DFT results

Formula	Case	Method	Remark	Result
amorphous In-Ga-Zn oxide (In:Ga:Zn = 2:1:3)	In atom (with a share of the trapped electrons; neighbours O at 2.25, 2.27, 2.31, 2.36 and 2.41 Å; nearest metal Zn at 3.03 Å; 1.91 Å from the defect) at an O vacancy (charge 0; the missing O was bonded to 3 In; nearest metals In at 1.9 Å, In at 2.0 Å, In at 2.6 Å, Ga at 2.7 Å and Ga at 3.2 Å)	r²SCAN	such values missed their lab check, which had only other elements; a learned potential made the glass	¹¹⁵In NQCC (C_Q) 150 MHz; EFG asymmetry parameter η 0.48
a-In-Ga-O (cation ratio In:Ga = 2:1)	In atom (bonded to 5 O; 2.62 Å from the defect) at interstitial H (charge +1; as a hydroxyl; nearest metals In at 2.6 Å, Ga at 2.6 Å, In at 2.7 Å, In at 2.8 Å and In at 3.5 Å)	LAK on r2SCAN geometries	such values missed their lab check, which had only other elements; a learned potential made the glass	¹¹⁵In NQCC (C_Q) 301 MHz
amorphous In-Ga oxide (In:Ga = 3:1)	In atom (bonded to 6 O; 3.29 Å from the defect) at interstitial H (charge -1; as H on metal; nearest metals In at 1.8 Å, Ga at 2.1 Å, In at 2.7 Å, In at 2.9 Å and In at 3.3 Å)	HSE06 on r2SCAN geometries	such values missed their lab check, which had only other elements; a learned potential made the glass; usually not the lowest form at this charge	¹¹⁵In NQCC (C_Q) -196 MHz
a-In-Zn-O (cation ratio In:Zn = 5:1)	In atom (neighbours O at 2.02, 2.19, 2.28, 2.30 and 2.64 Å; H at 1.83 Å; nearest metal In at 3.17 Å; 1.83 Å from the defect) at interstitial H (charge -1; as H on metal; nearest metals In at 1.8 Å, In at 2.3 Å, In at 2.4 Å, In at 3.6 Å and In at 3.7 Å)	LAK on r2SCAN geometries	such values missed their lab check, which had only other elements; a learned potential made the glass; usually not the lowest form at this charge; includes a lasting rearrangement of the glass	¹¹⁵In NQCC (C_Q) 322 MHz; EFG asymmetry parameter η 0.79
amorphous InGaZnO_x (In/Ga/Zn molar ratio 3/2/1)	In atom (bonded to 5 O; 3.79 Å from the defect) at an O vacancy (charge +2; the missing O was bonded to 2 In and 1 Ga; nearest metals Ga at 2.1 Å, In at 2.4 Å, In at 2.4 Å, In at 3.5 Å and Ga at 3.7 Å)	HSE06 on r2SCAN geometries	such values missed their lab check, which had only other elements; a learned potential made the glass	¹¹⁵In NQCC (C_Q) 277 MHz
amorphous InGaZnO_x (In/Ga/Zn molar ratio 10/1/1)	In atom (bonded to 5 O at 1.97 to 2.37 Å), pristine, quenched model 5	r²SCAN	such values missed their lab check, which had only other elements; a learned potential made the glass	¹¹⁵In NQCC (C_Q) -374 MHz; EFG asymmetry parameter η 0.46
amorphous InGaZnO_x (In/Ga/Zn molar ratio 1/2/1)	In atom (bonded to 5 O at 2.05 to 2.54 Å), pristine, quenched model 7	HSE06 on r2SCAN geometries	such values missed their lab check, which had only other elements; a learned potential made the glass	¹¹⁵In NQCC (C_Q) -350 MHz
a-In-Zn-O (cation ratio In:Zn = 2:1)	In atom (bonded to 6 O; 2.74 Å from the defect) at interstitial H (charge +1; as a hydroxyl; nearest metals Zn at 2.4 Å, Zn at 2.6 Å, In at 2.7 Å, In at 2.9 Å and In at 2.9 Å)	HSE06 on r2SCAN geometries	such values missed their lab check, which had only other elements; a learned potential made the glass	¹¹⁵In NQCC (C_Q) 173 MHz
amorphous InGaZnO_x (In/Ga/Zn molar ratio 4/1/1)	In atom (bonded to 6 O at 2.11 to 2.27 Å), pristine, quenched model 5	HSE06 on r2SCAN geometries	such values missed their lab check, which had only other elements; a learned potential made the glass; the sign means little, as η is near 1	¹¹⁵In NQCC (C_Q) 140 MHz
a-In-Zn-O (cation ratio In:Zn = 1:2)	In atom (bonded to 5 O at 2.07 to 2.17 Å), pristine, quenched model 3	r²SCAN	such values missed their lab check, which had only other elements; a learned potential made the glass	¹¹⁵In NQCC (C_Q) 120 MHz; EFG asymmetry parameter η 0.48
In$_2$O$_3$ (amorphous)	In atom (bonded to 5 O at 2.05 to 2.19 Å), pristine, quenched model 5	r²SCAN	such values missed their lab check, which had only other elements; a learned potential made the glass	¹¹⁵In NQCC (C_Q) 178 MHz; EFG asymmetry parameter η 0.51
a-In-Zn-O (cation ratio In:Zn = 1:1)	In atom (bonded to 4 O; 3.68 Å from the defect) at an O vacancy (charge +2; the missing O was bonded to 3 In and 1 Zn; nearest metals Zn at 1.8 Å, In at 2.5 Å, In at 2.7 Å, In at 2.7 Å and Zn at 3.0 Å)	r²SCAN	such values missed their lab check, which had only other elements; a learned potential made the glass; includes a lasting rearrangement of the glass	¹¹⁵In NQCC (C_Q) 304 MHz; EFG asymmetry parameter η 0.74
amorphous InGaZnO_x (In/Ga/Zn molar ratio 3/1/1)	In atom (bonded to 6 O at 2.03 to 2.45 Å), pristine, quenched model 8	HSE06 on r2SCAN geometries	such values missed their lab check, which had only other elements; a learned potential made the glass	¹¹⁵In NQCC (C_Q) 197 MHz
a-In-Ga-O (cation ratio In:Ga = 1:2)	In atom (bonded to 6 O at 2.02 to 2.50 Å), pristine, quenched model 7	r²SCAN	such values missed their lab check, which had only other elements; a learned potential made the glass	¹¹⁵In NQCC (C_Q) 287 MHz; EFG asymmetry parameter η 0.85
amorphous InGaZnO_x (In/Ga/Zn molar ratio 1/1/2)	In atom (with a share of the trapped electrons; neighbours O at 2.16, 2.18, 2.19 and 2.38 Å; nearest metal In at 2.86 Å; 2.07 Å from the defect) at an O vacancy with one H 3.1 Å away (charge -1; as H on metal; the missing O was bonded to 1 In, 1 Ga and 2 Zn; the metals nearest to the vacant site are In at 1.7 Å, In at 2.1 Å, Zn at 2.2 Å, Ga at 2.7 Å and Zn at 3.2 Å)	r²SCAN	such values missed their lab check, which had only other elements; a learned potential made the glass; metals trap two of the electrons, and in HSE06 such forms are almost never as stable as charge +1; includes a lasting rearrangement of the glass	¹¹⁵In NQCC (C_Q) -252 MHz; EFG asymmetry parameter η 0.73
a-In-Zn-O (cation ratio In:Zn = 1:5)	In atom (bonded to 5 O; 3.15 Å from the defect) at interstitial H (charge -1; as H on metal; nearest metals Zn at 1.6 Å, In at 1.9 Å, Zn at 2.2 Å, Zn at 3.1 Å and In at 3.2 Å)	HSE06 on r2SCAN geometries	such values missed their lab check, which had only other elements; a learned potential made the glass; usually not the lowest form at this charge; includes a lasting rearrangement of the glass	¹¹⁵In NQCC (C_Q) -180 MHz
amorphous InGaZnO_x (In/Ga/Zn molar ratio 2/1/1)	In atom (with a share of the trapped electrons; neighbours O at 2.06, 2.16 and 2.19 Å; nearest metal Ga at 2.66 Å; 1.88 Å from the defect) at an O vacancy holding one H (charge -1; as H on metal; the missing O was bonded to 1 In, 1 Ga and 1 Zn; nearest metals Ga at 1.5 Å, In at 1.9 Å, Zn at 2.4 Å, Ga at 3.4 Å and Ga at 3.6 Å)	LAK on r2SCAN geometries	such values missed their lab check, which had only other elements; a learned potential made the glass; it may ionize in a larger cell; metals trap two of the electrons, and in HSE06 such forms are almost never as stable as charge +1	¹¹⁵In NQCC (C_Q) -276 MHz; EFG asymmetry parameter η 0.34
amorphous InGaZnO_x (In/Ga/Zn molar ratio 2/3/1)	In atom (bonded to 5 O and 1 H; to 6 O without the defect; 2.03 Å from the defect) at an O vacancy holding two H (charge 0; as two H on metals; the missing O was bonded to 1 In, 2 Ga and 1 Zn; nearest metals Ga at 2.0 Å, Ga at 2.2 Å, In at 2.3 Å, Zn at 2.8 Å and Ga at 3.4 Å)	LAK on r2SCAN geometries	such values missed their lab check, which had only other elements; a learned potential made the glass	¹¹⁵In NQCC (C_Q) 254 MHz
amorphous In-Zn oxide (In:Zn = 1:3)	In atom (bonded to 6 O at 2.09 to 2.47 Å), defect-free, quenched sample 7	HSE06 on r2SCAN geometries	such values missed their lab check, which had only other elements; a learned potential made the glass; the sign means little, as η is near 1	¹¹⁵In NQCC (C_Q) -214 MHz